- Cu in place of Si at the coincident-lattice interface between the Si-terminated (111) face of NiSi2 and the Ti-terminated (111) face of TiN, ground-state solute site, one solute per 0.88 nm² of interface, lattice-matched at 7:12 surface cells with a 10.9° twist, TiN strained by -2.8% and -2.8%: r²SCAN (remark: an idealized interface, with no sites tried inside the TiN) minimum Cu-Ni distance from the solute 2.47 angstrom, minimum Cu-Si distance from the solute 2.53 angstrom, Q_Bader(Cu solute) 0.05 e, volume of the Voronoi polyhedron around the Cu solute 13.6 Å^3